Simulation summary

At the vdW-DF-cx level, Mg₂AuAg (Fm3̄m) shows a D(E) averaged from about 0.4 eV below to about 0.4 eV above E_F of 0.271 states/eV per atom.

At the r2SCAN+SOC level, a neutral vacant Mo site in ordered NbW₀.₅Mo₀.₅ (P4/mmm) (calculated in a cell of 32 atoms) shows a D(E) averaged from about 0.4 eV below to about 0.4 eV above E_F of 0.713 states/eV per atom.

At the DFT (PBEsol) level, a neutral vacant Ti site in ordered Hf₀.₅Ti₀.₅CuGe₂ (P4mm) (relative to the pure elements, supercell of 32 atoms) shows a formation energy of 3.08 eV.

According to MACE-MPA-0 (machine-learned potential), a neutral Ni-on-Si antisite in CaNi3Si2 (P6/mmm) (36-atom cell, from the pure elements) has a formation energy of 1.15 eV.